First-principles data

## ErV2Al20 (space group Fd-3m)
DFT (r2SCAN) results
Er 5d projected DOS at the Fermi level (states/eV per Er atom): 0.47
V 3d projected DOS at the Fermi level (states/eV per V atom): 0.77
Al 3p projected DOS at the Fermi level (states/eV per Al atom): 0.18

## YFeGa3 intermetallic (space group Pm-3m, #221)
DFT (r2SCAN) results
largest spin magnetic moment in an atom-centered sphere: 2.49 μB

## nickel manganese oxide (NiMn2O6) (space group P-31m, #162)
r2SCAN+U results
ε″ (interband, 0.5 eV): 13
ε″ (interband, 0.75 eV): 10
ε″ (interband, 1 eV): 16
ε″ (interband, 1.25 eV): 8.0
ε″ (interband, 1.5 eV): 3.7
ε″ (interband, 2 eV): 1.6

## Fe2Rh9Cu (space group P4/mmm)
DFT (r2SCAN) results
Fe-site Vzz: -0.34 ×10²¹ V/m²
electric field gradient asymmetry η at the iron nucleus: 0.00
Cu-site Vzz: 0.22 ×10²¹ V/m²
electric field gradient asymmetry η at the copper nucleus: 0.00
absolute value of eQV_zz/h at the copper nucleus: 1.15 MHz
highest ν_NQR(Cu): 0.575 MHz